DFT results

Calculations on tetragonal Hf<sub>2</sub>NiPtGe<sub>2</sub> in P-4m2 with DFT-LDA (remark: doubtful: it includes the strain energy of another functional's geometry) yield an enthalpy of formation of -0.90 eV/atom.
Calculations on neutral antisite Y on the Sc sublattice (YSc) (site 3 of 3) in monoclinic Y<sub>2</sub>Sc<sub>3</sub>InN<sub>6</sub> in Cm (24-atom cell) with DFT (PBEsol) yield a calculated largest E<sub>g</sub> near the Fermi energy of 0.574 eV and a calculated HOMO-LUMO gap of 0.574 eV.
Calculations on the neutral O vacancy (VO) (site 1 of 2) in rhombohedral ordered In<sub>1.5</sub>Al<sub>0.5</sub>O<sub>3</sub> in R3 (40-atom cell, from the pure elements) with DFT-LDA (remark: doubtful: it includes the strain energy of another functional's geometry) yield a formation enthalpy of 4.31 eV.
With DFT (PBEsol), we obtain for a (1 1 0)-oriented tetragonal Cr<sub>2</sub>In surface in I4/mmm (4.3 Å film) a WF of 4.77 eV.
With r2SCAN+D3(BJ), we obtain for substitutional Se on the Te site (SeTe) in trigonal C<sub>2</sub>As<sub>2</sub>Te in P-3m1 (1 in 7) an a of 3.140 angstrom, a c-axis lattice parameter of 9.484 angstrom, an average distance from the dopant site to its 2 nearest neighbors of 2.388 angstrom and a relative change in volume per atom of -0.883 %.
With DFT (PBE), we obtain for Cu substituting for Zn in ZnSiN2 in R3m (under -1% of biaxial strain in the (0001) plane (on the ordered crystal's own axes), 1 in 7) an a of 3.055 angstrom, a c-axis lattice parameter of 15.78 angstrom, an average distance from the dopant site to its 4 nearest neighbors of 1.994 angstrom and a relative change in volume per atom of 0.120 %.
Calculations on cubic PaS<sub>2</sub> in Fm-3m with r2SCAN meta-GGA yield a mean atomic volume of 23.1 A^3/atom.
With DFT (PBEsol), we obtain for substitutional Nb on the Zr site (NbZr) in tetragonal zirconium dioxide in P4<sub>2</sub>/nmc (1 in 8) an a of 3.581 angstrom, a c-axis lattice parameter of 5.143 angstrom, an average distance from the dopant site to its 4 nearest neighbors of 1.999 angstrom and a relative change in volume per atom of -0.829 %.
Calculations on monoclinic Ag<sub>3</sub>Zn in C2/m with DFT-LDA yield an a of 9.265 angstrom, a unit-cell edge length b of 2.846 angstrom, a c-axis lattice parameter of 4.786 angstrom, a mass density of 10.50 g/cm3, an average nearest-neighbor distance ⟨d<sub>NN</sub>⟩ of 2.712 angstrom and a β (conventional cell) of 102.9 deg.
With DFT-LDA, we obtain for a (1 0 0)-oriented tetragonal KNa<sub>2</sub>AsO<sub>4</sub> surface in I-42m (5.7 Å film) an electron affinity χ of 2.57 eV.
With DFT (PBE), we obtain for rhombohedral ordered Ge<sub>1.5</sub>Sn<sub>1.5</sub>N<sub>4</sub> in R-3m a θ<sub>D</sub> from elastic constants of 577.3 K.
With DFT-LDA, we obtain for tetragonal NiPt<sub>7</sub> in P4/mmm (far pair) a DOS near E<sub>F</sub> (about ±0.4 eV) of 1.575 states/eV per atom, a spin polarization near E<sub>F</sub> of -15.28 %, a total spin moment m<sub>s</sub> of the cell of 3.784 Bohr magnetons and a maximum local spin moment of 0.770 Bohr magnetons.